Simulation summary

HSE gives Ir incorporated on the Al sublattice (IrAl) in Al8SbAs7 (F-43m, no. 216) (ordered alloy, 16e, local environment 3As+1Sb, average bond 2.49 Å) a distance from the Ir atom to its nearest neighbour, As (charge +2) of 2.38 Å, a displacement of the Ir atom from the lattice site (charge +2) of 0.07 Å, a distance from the Ir atom to its nearest neighbour, As (charge +1) of 2.39 Å, a displacement of the Ir atom from the lattice site (charge +1) of 0.10 Å, a distance from the Ir atom to its nearest neighbour, As (charge 0) of 2.39 Å and a displacement of the Ir atom from the lattice site (charge 0) of 0.24 Å.